Computed values

Compound	Space group	Functional	Remark	Formation enthalpy [eV per atom]	lab value
tetragonal MgSnGe₂O₄	#107	rev-vdW-DF2	-	-1.61	-
cubic CsRbGeI₆	#216	PBE	-	-0.92	-
rhombohedral ordered ZnGa₀.₅Al₁.₅O₄	#166	PBEsol	-	-2.52	-
monoclinic yttrium scandium aluminum nitride (Y₃Sc₂AlN₆)	#8	rSCAN	doubtful: it includes the strain energy of another functional's geometry	-1.85	-
orthorhombic tungsten molybdenum sulfide (W₂MoS₉)	#65	r²SCAN	-	-0.08	-
monoclinic lanthanum niobate	#13	AM05	-	-3.28	-
rhombohedral TlVCGe	#160	PW91	doubtful: it includes the strain energy of another functional's geometry	0.88	-
Co3NiSi4	R3	r²SCAN	doubtful: it includes the strain energy of another functional's geometry	-0.49	-
AuCdSi	Fmmm	AM05	doubtful: it includes the strain energy of another functional's geometry	0.13	-
tetragonal Ge₂Si	#139	optB88-vdW	-	0.53	-
orthorhombic cobalt palladium silicide (Co₂PdSi₆)	#71	RPBE	doubtful: it includes the strain energy of another functional's geometry	-0.33	-
trigonal Pb₃S₂Te	#164	PBEsol	doubtful: it includes the strain energy of another functional's geometry	-0.46	-
CuGaSe2	P3m1	PBEsol	-	-0.38	CuGaSe2 (I-42d): formation enthalpy = -316.6 kJ/mol
tetragonal Nb-Mn-Fe compound Nb₂MnFe	#123	PET-OMat-S (machine-learned potential)	-	-0.08	-
LaYAl2O6	I-42m	SevenNet-l3i5 (machine-learned potential)	-	-3.28	-
WReSe4	P-6m2	optB88-vdW	doubtful: it includes the strain energy of another functional's geometry	-0.27	-